Computed values

BaLu2O4 in Cmcm by HSE06 → highest principal lattice thermal conductivity at room temperature from the Peierls–Boltzmann equation with the HSE06 hybrid functional 9.27 W/mK
KCoO2 in P4/nmm, temperature: 300 by HSE06 (remark: without scattering by spins) → highest principal lattice thermal conductivity at room temperature from the Peierls–Boltzmann equation with the HSE06 hybrid functional 9.39 W/mK, isotopically pure mean κ_L at room temperature (HSE06, BTE) 8.01 W/mK, BTE-calculated a-axis lattice thermal conductivity κ_L at room temperature at the HSE06 level 9.39 W/mK, κ_L along b at room temperature (BTE, HSE06) 9.39 W/mK, lattice part of the thermal conductivity parallel to c at room temperature (Boltzmann transport theory, HSE06 hybrid DFT) 5.10 W/mK
calcium stannate in Pnma by HSE06 → highest principal lattice thermal conductivity at room temperature from the Peierls–Boltzmann equation with the HSE06 hybrid functional 6.93 W/mK
tin(IV) fluoride in I4/mmm, temperature: 300 by HSE06+D3 → highest principal lattice thermal conductivity at room temperature from the Peierls–Boltzmann equation with the HSE06 hybrid functional 9.00 W/mK, isotopically pure mean κ_L at room temperature (HSE06, BTE) 6.61 W/mK, 4-phonon scattering normalised by total scattering for heat-transporting modes at room temperature (phonon Boltzmann equation, HSE06 hybrid DFT) 16.6 %, mean free path above which phonons carry half of the heat at room temperature (Boltzmann transport, HSE06) 16.5 nm, BTE-calculated a-axis lattice thermal conductivity κ_L at room temperature at the HSE06 level 9.00 W/mK, κ_L along b at room temperature (BTE, HSE06) 9.00 W/mK
Be2VBO6 in C2, temperature: 300, grain: 20 by HSE06 → highest principal lattice thermal conductivity at room temperature from the Peierls–Boltzmann equation with the HSE06 hybrid functional 25.78 W/mK, isotopically pure mean κ_L at room temperature (HSE06, BTE) 22.54 W/mK, 4-phonon scattering normalised by total scattering for heat-transporting modes at room temperature (phonon Boltzmann equation, HSE06 hybrid DFT) 2.8 %, mean free path above which phonons carry half of the heat at room temperature (Boltzmann transport, HSE06) 60.8 nm, BTE-calculated a-axis lattice thermal conductivity κ_L at room temperature at the HSE06 level 25.46 W/mK, κ_L along b at room temperature (BTE, HSE06) 23.05 W/mK
rutile tin dioxide in P4_2/mnm, temperature: 300 by HSE06 → highest principal lattice thermal conductivity at room temperature from the Peierls–Boltzmann equation with the HSE06 hybrid functional 61.30 W/mK, isotopically pure mean κ_L at room temperature (HSE06, BTE) 49.55 W/mK, 4-phonon scattering normalised by total scattering for heat-transporting modes at room temperature (phonon Boltzmann equation, HSE06 hybrid DFT) 3.3 %, mean free path above which phonons carry half of the heat at room temperature (Boltzmann transport, HSE06) 83.8 nm, BTE-calculated a-axis lattice thermal conductivity κ_L at room temperature at the HSE06 level 39.73 W/mK, κ_L along b at room temperature (BTE, HSE06) 39.73 W/mK; vs measured: thermal conductivity 55 W/(m K) (rutile, in the basal plane)
Al2SiO5 in Pnnm, temperature: 300 by HSE06 → highest principal lattice thermal conductivity at room temperature from the Peierls–Boltzmann equation with the HSE06 hybrid functional 12.90 W/mK, isotopically pure mean κ_L at room temperature (HSE06, BTE) 10.08 W/mK, 4-phonon scattering normalised by total scattering for heat-transporting modes at room temperature (phonon Boltzmann equation, HSE06 hybrid DFT) 6.9 %, mean free path above which phonons carry half of the heat at room temperature (Boltzmann transport, HSE06) 51.9 nm, BTE-calculated a-axis lattice thermal conductivity κ_L at room temperature at the HSE06 level 6.69 W/mK, κ_L along b at room temperature (BTE, HSE06) 10.49 W/mK; vs measured: thermal conductivity 7.57 W/(m K) (andalusite, 298 K, natural)
yttrium scandate in P6_3cm, temperature: 300 by HSE06 → highest principal lattice thermal conductivity at room temperature from the Peierls–Boltzmann equation with the HSE06 hybrid functional 11.03 W/mK, isotopically pure mean κ_L at room temperature (HSE06, BTE) 10.84 W/mK, 4-phonon scattering normalised by total scattering for heat-transporting modes at room temperature (phonon Boltzmann equation, HSE06 hybrid DFT) 4.7 %, mean free path above which phonons carry half of the heat at room temperature (Boltzmann transport, HSE06) 67.4 nm, BTE-calculated a-axis lattice thermal conductivity κ_L at room temperature at the HSE06 level 11.03 W/mK, κ_L along b at room temperature (BTE, HSE06) 11.03 W/mK; vs measured: YScO3 (cubic sesquioxide, Ia-3): thermal conductivity 4.1 W/(m K) (single crystal, undoped)
GaCrF6 in R-3, temperature: 300 by HSE06 (remark: without scattering by spins) → highest principal lattice thermal conductivity at room temperature from the Peierls–Boltzmann equation with the HSE06 hybrid functional 11.12 W/mK, isotopically pure mean κ_L at room temperature (HSE06, BTE) 8.74 W/mK, BTE-calculated a-axis lattice thermal conductivity κ_L at room temperature at the HSE06 level 7.52 W/mK, κ_L along b at room temperature (BTE, HSE06) 7.52 W/mK, lattice part of the thermal conductivity parallel to c at room temperature (Boltzmann transport theory, HSE06 hybrid DFT) 11.12 W/mK
NaCuO2 in C2/m, temperature: 300 by HSE06 → highest principal lattice thermal conductivity at room temperature from the Peierls–Boltzmann equation with the HSE06 hybrid functional 39.21 W/mK, isotopically pure mean κ_L at room temperature (HSE06, BTE) 17.22 W/mK, 4-phonon scattering normalised by total scattering for heat-transporting modes at room temperature (phonon Boltzmann equation, HSE06 hybrid DFT) 17.5 %, mean free path above which phonons carry half of the heat at room temperature (Boltzmann transport, HSE06) 20.8 nm, BTE-calculated a-axis lattice thermal conductivity κ_L at room temperature at the HSE06 level 4.81 W/mK, κ_L along b at room temperature (BTE, HSE06) 39.21 W/mK
α-gallium nitride, temperature: 300, grain: 20 by HSE06 → highest principal lattice thermal conductivity at room temperature from the Peierls–Boltzmann equation with the HSE06 hybrid functional 236.66 W/mK, isotopically pure mean κ_L at room temperature (HSE06, BTE) 319.17 W/mK, 4-phonon scattering normalised by total scattering for heat-transporting modes at room temperature (phonon Boltzmann equation, HSE06 hybrid DFT) 5.6 %, mean free path above which phonons carry half of the heat at room temperature (Boltzmann transport, HSE06) 352.3 nm, BTE-calculated a-axis lattice thermal conductivity κ_L at room temperature at the HSE06 level 236.66 W/mK, κ_L along b at room temperature (BTE, HSE06) 236.66 W/mK; vs measured: thermal conductivity 2 W/(cm K) (single crystal, 1e+18 carriers per cm³, in the basal plane, 298 K, n-type, laser flash)
TlBaLaSc2Se2S4 in Cmmm by HSE06 → highest principal lattice thermal conductivity at room temperature from the Peierls–Boltzmann equation with the HSE06 hybrid functional 1.33 W/mK